{"formula": "CuPt7", "sg": "Fm-3m, no. 225", "case": "substitutional Ni impurity at the Cu site (Ni_Cu), 1 out of 4", "xc": "SCAN+rVV10", "remark": "doubtful: the run may have ended in a false, metastable or unconverged electronic or spin state", "near-Fermi-level density of states (DOS, window half-width ≈ 0.4 eV) [states/eV per atom]": 1.226, "cell spin magnetic moment [Bohr magnetons]": 0.044, "largest on-site spin moment [Bohr magnetons]": 0.002}
{"formula": "Al10Cu2Pt3", "sg": "I4/mmm, no. 139", "xc": "r2SCAN", "length of lattice vector a [Å]": 4.121, "length of lattice vector c [Å]": 29.35}
{"formula": "Ca2NiSn2", "sg": "C2/m", "xc": "vdW-DF-cx", "near-Fermi-level density of states (DOS, window half-width ≈ 0.4 eV) [states/eV per atom]": 0.545}
{"formula": "GaRuSr", "case": "(101) slab, thickness ≈ 8 Å, indices referred to the ordered cell, Sn substituted for the outermost Ga", "xc": "PBEsol", "mean nearest-neighbour distance [Å]": 2.641, "geometric thickness (center to center of the outermost atoms) [Å]": 7.140, "nearest-neighbor distance between a substituted site and the rest of the film [Å]": 2.616}
{"formula": "CuNi", "case": "(001) slab, ~12 Å thick", "xc": "PBEsol", "net spin moment [Bohr magnetons per atom]": 0.14}
{"formula": "In2Hf", "sg": "I41/amd, no. 141", "xc": "WC", "near-Fermi-level density of states (DOS, window half-width ≈ 0.4 eV) [states/eV per atom]": 0.389}
{"formula": "Ti5P3", "sg": "P63/mcm, no. 193", "xc": "vdW-DF-cx", "near-Fermi-level density of states (DOS, window half-width ≈ 0.4 eV) [states/eV per atom]": 0.848}
{"formula": "AuAsTe", "sg": "C2/m, no. 12", "case": "(100) surface plane, film thickness 17.2 Å", "xc": "PBEsol", "E_vac − EF [eV]": 4.51}